Computed values

According to r²SCAN, the (10-17) surface of SrZr4C3N2 in R-3m has a surface energy σ of 1.51 J m⁻².
According to r²SCAN, a BNdO₃(112) slab in Pnma has a surface energy σ of 0.97 J m⁻².
At the r²SCAN level, a wurtzite SZn(112̄0) slab in P6₃mc shows a surface energy σ of 0.50 J m⁻².
According to r²SCAN+rVV10, a CsGaS₂-mC16(110) slab has a surface energy σ of 0.21 J m⁻².
According to r²SCAN, an AgGa₃Zr₅(101̄0) slab in P6₃/mcm has a surface energy σ of 1.59 J m⁻².
At the r²SCAN level, the (011) surface of RhSbTe in Pnma shows a surface energy σ of 0.68 J m⁻².
According to r²SCAN, a ScTc₄Ti₂(101̄7) slab in R3̄m has a surface energy σ of 2.56 J m⁻².
According to LDA, the (211) surface of Zr4MoGe3 in I4/mcm has a surface energy σ of 2.15 J m⁻².
According to r²SCAN, a Hf₃NRe₂(100) slab in P4₁32 has a surface energy σ of 2.51 J m⁻².
According to r²SCAN, a Fe₃NiZr₂(0001) slab in P6₃/mmc has a surface energy σ of 2.38 J m⁻².
According to r²SCAN, a double perovskite Ba₂MgO₆W(210) slab in Fm3̄m has a surface energy σ of 1.25 J m⁻².
At the r²SCAN+rVV10 level, the (131) surface of Ca2Sc2O5 in Cmcm shows a surface energy σ of 1.35 J m⁻².
At the r²SCAN level, a LiO₆WYYb(112̄) slab in P2₁ shows a surface energy σ of 1.15 J m⁻².
According to r²SCAN, a Cu₃I₂Se(010) slab in Imm2 has a surface energy σ of 0.15 J m⁻².
According to r²SCAN, an OsSc₂(310) slab in I4/mcm has a surface energy σ of 1.64 J m⁻².
At the r²SCAN level, the (100) surface of Ge2SiO6 in P42/mnm shows a surface energy σ of 1.20 J m⁻².
At the r²SCAN+U level, the (100) surface of Cu3Ga2W2O12 in Pn-3 shows a surface energy σ of 1.17 J m⁻².
At the r²SCAN+rVV10 level, an O₁₂Pb₂PdSn₃(021) slab in Cmmm (remark: may be polar) shows a surface energy σ of 1.65 J m⁻².
At the r²SCAN+rVV10 level, a C₈RbTe(001) slab in C2/m shows a surface energy σ of 0.12 J m⁻².
According to r²SCAN, a Ba₄GeO(310) slab in Cmcm has a surface energy σ of 0.30 J m⁻².
According to r²SCAN, an As₂Mg₂O₇(110) slab in P2₁/c has a surface energy σ of 0.74 J m⁻².
At the r²SCAN level, an AlBe₂LiS₆Zn₂(210) slab in Pna2₁ shows a surface energy σ of 0.45 J m⁻².
According to r²SCAN, an AuCd-type IrMo(011) slab has a surface energy σ of 2.92 J m⁻².
According to r²SCAN, the (110) surface of Cd3BeS4 in I-42m has a surface energy σ of 0.50 J m⁻².
At the r²SCAN+rVV10 level, the (100) surface of Rh4Zn2SnGe in P4/mmm shows a surface energy σ of 1.79 J m⁻².
According to r²SCAN, the (101) surface of Mn8Pt7Si in I4/mmm has a surface energy σ of 1.82 J m⁻².
According to PBEsol, the (011) surface of Nb6O in Fddd has a surface energy σ of 2.67 J m⁻².
According to r²SCAN+rVV10, a CsNdSe₂(101̄2) slab in P6₃/mmc has a surface energy σ of 0.56 J m⁻².
At the r²SCAN level, a Be₂₄GeTe₃₂Zn₇(101) slab in P4̄2m shows a surface energy σ of 0.34 J m⁻².
At the r²SCAN level, the (010) surface of CsSrRu4As4 in Cmmm shows a surface energy σ of 0.45 J m⁻².
According to r²SCAN, the (001) surface of Ca2GaTaO6 in P21/c has a surface energy σ of 1.39 J m⁻².
According to r²SCAN, a B₂Ba₃N₄(001) slab in P2₁2₁2₁ (remark: may be polar) has a surface energy σ of 0.80 J m⁻².